Computed values

The initial uptake of tetrakis(dimethylamido)hafnium after the inhibitor butylphosphonic acid (100 Pa; a layer with a one-molecule gap in each cell wherever it stays) on clean TiN(100) vs. a-HfO₂ with 6.7 OH/nm² (P_prec = 10 Pa) was studied in transition-state theory on rev-vdW-DF2//r2SCAN+rVV10 (no better than guessing on published processes) (remark: this method missed its lab check on sticking probabilities; first steps on ideal surfaces, not a film's selectivity; one patch of a glass that a learned potential made; the limits are for a further step that takes 1 s or no time; this approach missed its lab check on selectivity; uptake on HfO2 may be too high; uptake on TiN(100) is rough), where its lower limit of log10 of the uptake rate on TiN(100) over that on HfO₂ at 150 °C equals -29.2, its lower limit of log10 of the uptake rate on TiN(100) over that on HfO₂ at 250 °C equals -25.7, its lower limit of log10 of the uptake rate on TiN(100) over that on HfO₂ at 350 °C equals -22.2, its upper bound of the log10 uptake-rate ratio of TiN(100) to HfO₂ at 150 °C equals -26.3, its upper bound of the log10 uptake-rate ratio of TiN(100) to HfO₂ at 250 °C equals -21.5 and its upper bound of the log10 uptake-rate ratio of TiN(100) to HfO₂ at 350 °C equals -18.1.